Calculated properties

When Zr2WNi (P4/mmm) is calculated with r2SCAN, the formation energy per atom is -0.09 eV per atom. We ran mBEEF on Ti6O (P-31m) (+2% axial strain in the [11-20] direction) and found that its DOS near EF (about ±0.2 eV) is 0.702 states/eV per atom, its E(ε) − E(0) is 3.130 meV atom⁻¹ and its uniaxial stress (tension positive) is 3.472 GPa. When LuSbO4 (I41/a) is calculated with HISS, the calculated min. direct gap is 5.588 eV. We ran TPSS on CaLaPdCu (Amm2) (remark: doubtful: it includes the strain energy of another functional's geometry) and found that its formation energy per atom is -0.39 eV per atom. When CaIn2PbCl6 (R3) is calculated with r2SCAN (remark: without LO-TO splitting), the maximum zone-center phonon frequency (no LO-TO splitting) is 248 1/cm. When CoB (Pnma) is calculated with BEEF-vdW, the DOS near EF (about ±0.2 eV) is 0.243 states/eV per atom. We ran evGW@r2SCAN on MgSiPSb (I212121) and found that its calculated min. direct gap is 1.540 eV. We ran r2SCAN on BeZn3S4 (I-42m) and found that its directional harmonic mean hole mass ⟨1/mh*⟩⁻¹ is 0.449 m0 and its maximum phonon frequency at Γ (simulation cell) is 514.7 1/cm. When Li2AgAuHfS4 (I222) is calculated with LDA, the mean atomic volume is 20.3 Å3/atom. We ran HISS on VSb2 (I4/mcm) (-3% biaxial strain in (110), no Poisson relaxation) and found that its calculated E_gap is 0.00 eV. When ordered Rb0.6Li0.4I (Immm) is calculated with PBEsol, the calculated min. direct gap is 3.543 eV. When AsVO4 (I41/amd) is calculated with PBEsol, the mean atomic volume is 11.9 Å3/atom.